Relaxed structures from a DFT study of a free-standing 5.06 nm thick (110) film of NiAl (Pm-3m); 25 atomic layers

They can include metastable forms, forms that only their symmetry keeps from distorting, and reference structures, such as a clean host or a free molecule. Many lattices were held, and may come from another functional.

A film (25 Al and 25 Ni atoms), relaxed in PBEsol:
50
Lattice="2.8616 0 0 0 4.0469 0 0 0 63.6" pbc="T T F"
Al 1.431 2.023 7.431
Ni 0 0 7.618
Al 1.431 0 9.533
Ni 0 2.023 9.555
Ni 0 0 11.547
Al 1.431 2.023 11.568
Al 1.431 0 13.584
Ni 0 2.023 13.59
Ni 0 0 15.613
Al 1.431 2.023 15.611
Al 1.431 0 17.636
Ni 0 2.023 17.634
Ni 0 0 19.661
Al 1.431 2.023 19.658
Al 1.431 0 21.683
Ni 0 2.023 21.682
Ni 0 0 23.705
Al 1.431 2.023 23.706
Al 1.431 0 25.73
Ni 0 2.023 25.729
Ni 0 0 27.753
Al 1.431 2.023 27.753
Al 1.431 0 29.776
Ni 0 2.023 29.777
Ni 0 0 31.8
Al 1.431 2.023 31.8
Al 1.431 0 33.824
Ni 0 2.023 33.823
Ni 0 0 35.847
Al 1.431 2.023 35.847
Al 1.431 0 37.87
Ni 0 2.023 37.871
Ni 0 0 39.895
Al 1.431 2.023 39.894
Al 1.431 0 41.917
Ni 0 2.023 41.918
Ni 0 0 43.939
Al 1.431 2.023 43.942
Al 1.431 0 45.964
Ni 0 2.023 45.966
Ni 0 0 47.987
Al 1.431 2.023 47.989
Al 1.431 0 50.016
Ni 0 2.023 50.01
Al 1.431 2.023 52.032
Ni 0 0 52.053
Ni 0 2.023 54.045
Al 1.431 0 54.067
Ni 0 0 55.982
Al 1.431 2.023 56.169

A film (25 Al and 25 Ni atoms), relaxed in r2SCAN:
50
Lattice="2.8616 0 0 0 4.0469 0 0 0 63.6" pbc="T T F"
Al 1.431 2.023 7.44
Ni 0 0 7.614
Al 1.431 0 9.528
Ni 0 2.023 9.555
Ni 0 0 11.547
Al 1.431 2.023 11.564
Al 1.431 0 13.585
Ni 0 2.023 13.587
Ni 0 0 15.614
Al 1.431 2.023 15.609
Al 1.431 0 17.636
Ni 0 2.023 17.633
Ni 0 0 19.659
Al 1.431 2.023 19.658
Al 1.431 0 21.682
Ni 0 2.023 21.683
Ni 0 0 23.704
Al 1.431 2.023 23.707
Al 1.431 0 25.729
Ni 0 2.023 25.73
Ni 0 0 27.753
Al 1.431 2.023 27.753
Al 1.431 0 29.777
Ni 0 2.023 29.776
Ni 0 0 31.8
Al 1.431 2.023 31.8
Al 1.431 0 33.823
Ni 0 2.023 33.824
Ni 0 0 35.847
Al 1.431 2.023 35.847
Al 1.431 0 37.871
Ni 0 2.023 37.87
Ni 0 0 39.896
Al 1.431 2.023 39.893
Al 1.431 0 41.918
Ni 0 2.023 41.917
Ni 0 0 43.941
Al 1.431 2.023 43.942
Al 1.431 0 45.964
Ni 0 2.023 45.967
Ni 0 0 47.986
Al 1.431 2.023 47.991
Al 1.431 0 50.015
Ni 0 2.023 50.013
Al 1.431 2.023 52.036
Ni 0 0 52.053
Ni 0 2.023 54.045
Al 1.431 0 54.072
Ni 0 0 55.986
Al 1.431 2.023 56.16
